DFT results

We ran harmonic transition-state theory on optB88-vdW//rev-vdW-DF2 on surface decomposition of AlH3Cl* to AlH2Cl* + H* on the Al termination of Ni2Al3(10-11) (remark: the same calculation in rev-vdW-DF2 missed its lab check on barriers) and found that its log10 of the forward rate constant in s⁻¹ at 200 °C is 10.2, its log10 of the forward rate constant in s⁻¹ at 300 °C is 10.9, its log10 of the forward rate constant in s⁻¹ at 400 °C is 11.3 and its base-10 logarithm of the per-site reverse rate constant in s⁻¹ at 300 °C and unit coverages is 8.3.